Within r²SCAN+rVV10, SrTiO3 (perovskite, 8 f.u.) with 1 La-for-Sr and 1 Na-for-Sr substitutions (lowest arrangement found, stress-free, space group C2) (remark: not checked against measurements) is found to have a CN_eff(Na) of 10.8, a largest sodium shift from the ideal position of 0.06 angstrom, a mean lanthanum–ligand distance of 2.659 angstrom, a length of the shortest bond to any lanthanum atom of 2.570 angstrom, a CN_eff(La) of 11.0 and a largest lanthanum shift from the ideal position of 0.03 angstrom.